Calculated properties

r2SCAN meta-GGA predicts that Tm2Hf2O7 (Ama2, no. 40) has a density of 9.73 g/cm³ and an energy above competing phases of 50 meV/atom.

r2SCAN meta-GGA predicts that CsSc2Zr2N5 (P21/m, no. 11) has a density of 5.08 g/cm³, an energy above competing phases of 34 meV/atom and a cohesive energy of 6.11 eV/atom.

GGA-PBEsol gives YNb27V26C54 (P-3m1, no. 164) a density of 7.02 g/cm³, an energy above competing phases of 99 meV/atom and a states at Fermi level of 0.46 per eV per atom.

r2SCAN meta-GGA gives PtIn (C2/m, no. 12) a density of 13.23 g/cm³, an energy above competing phases of 43 meV/atom, a cohesive energy of 4.62 eV/atom and a states at Fermi level of 0.31 per eV per atom.

r2SCAN meta-GGA predicts that Co2Ni2Zn (I4/mmm, no. 139) has a density of 9.04 g/cm³, an energy above competing phases of 40 meV/atom, a cohesive energy of 4.12 eV/atom and a states at Fermi level of 0.56 per eV per atom.

r2SCAN meta-GGA gives Mn8Ge2B3 (Pmmn, no. 59) a density of 6.83 g/cm³, an energy above competing phases of 47 meV/atom, a cohesive energy of 4.27 eV/atom and a states at Fermi level of 0.32 per eV per atom.

r2SCAN meta-GGA predicts that KBaBiWO6 (P21/m, no. 11) has a density of 6.99 g/cm³, an energy above competing phases of 17 meV/atom and a cohesive energy of 5.34 eV/atom.

r2SCAN meta-GGA predicts that TaGe2 (I4/mmm, no. 139) has a density of 11.22 g/cm³, a cohesive energy of 5.38 eV/atom and a states at Fermi level of 0.252 per eV per atom. As measured, TaGe2 (CrSi2 type, P6222) has a density of 11.392 g/cm³ (X-ray density).

DFT-LDA predicts that monoclinic Dy2O3 (C2/m) has a density of 9.48 g/cm³ and an energy above competing phases of 11 meV/atom. Measurements on Dy2O3 (Ia-3) find a density of 8300 kg/m³.

r2SCAN meta-GGA gives Rh6GeAs3 (P-6m2) a density of 9.31 g/cm³, an energy above competing phases of 56 meV/atom, a cohesive energy of 5.00 eV/atom and a states at Fermi level of 0.37 per eV per atom.

r2SCAN meta-GGA predicts that Hf3Zr3O10Se2 (Pc, no. 7) has a density of 8.32 g/cm³, an energy above competing phases of 46 meV/atom and a cohesive energy of 7.23 eV/atom.

r2SCAN meta-GGA predicts that Fe8Ga (P-3m1, no. 164) has a density of 8.04 g/cm³, an energy above competing phases of 2 meV/atom, a cohesive energy of 4.52 eV/atom and a states at Fermi level of 0.43 per eV per atom.

r2SCAN meta-GGA predicts that PaSiSe (P4/nmm, no. 129) has a density of 8.66 g/cm³, an energy above competing phases of 56 meV/atom, a cohesive energy of 5.58 eV/atom and a states at Fermi level of 0.84 per eV per atom.

HSE06 hybrid DFT predicts that Nd3TaO7 (Cmcm, no. 63) has a density of 7.64 g/cm³ and an energy above competing phases of 10 meV/atom.

r2SCAN meta-GGA gives Sc5Pt9ZnSn4 (I-4, no. 82) a density of 12.25 g/cm³, an energy above competing phases of 86 meV/atom, a cohesive energy of 5.49 eV/atom and a states at Fermi level of 0.43 per eV per atom.

r2SCAN meta-GGA predicts that Tb4Al13 (Im-3m, no. 229) has a density of 4.94 g/cm³, an energy above competing phases of 57 meV/atom and a states at Fermi level of 0.33 per eV per atom.

r2SCAN meta-GGA gives NiIr2Ge6 (Immm, no. 71) a density of 9.79 g/cm³, an energy above competing phases of 49 meV/atom, a cohesive energy of 4.86 eV/atom and a states at Fermi level of 0.27 per eV per atom.

GGA-PBEsol gives RbHf2N3 (P-3m1, no. 164) a density of 9.47 g/cm³ and an energy above competing phases of -64 meV/atom.

r2SCAN meta-GGA predicts that SiC3 (I-42d, no. 122) has a density of 3.37 g/cm³, an energy above competing phases of 491 meV/atom and a cohesive energy of 6.54 eV/atom.

r²SCAN+rVV10 predicts that In3Al3SiS8 (C2, no. 5) has a density of 3.29 g/cm³, an energy above competing phases of 48 meV/atom and a cohesive energy of 4.15 eV/atom.

r2SCAN meta-GGA gives Sc6V24C25 (C2/m, no. 12) a density of 5.22 g/cm³, an energy above competing phases of 35 meV/atom, a cohesive energy of 6.57 eV/atom and a states at Fermi level of 0.33 per eV per atom.

PBE0 predicts that Sr23HgZr4O32 (Amm2, no. 38) has a density of 4.92 g/cm³ and an energy above competing phases of 29 meV/atom.

r2SCAN meta-GGA gives Hg2Ta2O7 (C2/c) a density of 10.12 g/cm³ and a cohesive energy of 5.46 eV/atom.

r2SCAN meta-GGA gives La2Ir2O7 (Cmc21, no. 36) a density of 8.98 g/cm³, an energy above competing phases of 114 meV/atom, a cohesive energy of 5.93 eV/atom and a states at Fermi level of 0.31 per eV per atom.

r2SCAN meta-GGA gives La2Y5Hf6N15 (C2/m, no. 12) a density of 8.62 g/cm³, an energy above competing phases of 49 meV/atom, a cohesive energy of 6.81 eV/atom and a states at Fermi level of 0.08 per eV per atom.

r2SCAN meta-GGA predicts that TiAg2Al5 (P4/mmm, no. 123) has a density of 5.21 g/cm³, an energy above competing phases of 14 meV/atom, a cohesive energy of 3.78 eV/atom and a states at Fermi level of 0.19 per eV per atom.

r²SCAN+U gives CrMoO3 (R-3) a density of 6.02 g/cm³ and an energy above competing phases of 2 meV/atom.

r2SCAN meta-GGA gives Sn3SiO4(PO4)2 (P1, no. 1) a density of 4.34 g/cm³, an energy above competing phases of 52 meV/atom and a cohesive energy of 5.26 eV/atom.

r²SCAN+rVV10 predicts that Cs2Na2Bi2TeS3 (Pc, no. 7) has a density of 4.53 g/cm³, an energy above competing phases of 81 meV/atom and a cohesive energy of 2.98 eV/atom.

r2SCAN meta-GGA gives Ni2PtGa (I-4m2, no. 119) a density of 12.67 g/cm³, an energy above competing phases of 30 meV/atom, a cohesive energy of 4.82 eV/atom and a states at Fermi level of 1.18 per eV per atom.

r2SCAN meta-GGA gives MgInAlSiO6 (P21) a density of 5.34 g/cm³, an energy above competing phases of 137 meV/atom and a cohesive energy of 5.63 eV/atom.

r2SCAN meta-GGA predicts that wurtzite LiF (P63mc, no. 186) has a density of 2.19 g/cm³ and a cohesive energy of 4.37 eV/atom. As measured, LiF (Fm-3m) has a density of 2.64 g/cm³ (single crystal, 295.4 K) and a cohesive energy of 854.33 kJ/mol, or 4.4273 eV per atom (298 K).